Within SevenNet-0 (machine-learned potential), an α-Bi(10-11) slab (11.3-Å-thick slab) is found to have an E_surf of 0.18 J m⁻². Experimentally, Bi (phase not stated) has a mean surface energy of 0.5 J/m² (513 K). a BiRuO3(11-20) slab (#161) (11.6-Å-thick slab) was studied in DFT-r2SCAN (remark: doubtful: it includes the strain energy of another functional's geometry), where its E_surf equals 1.13 J m⁻².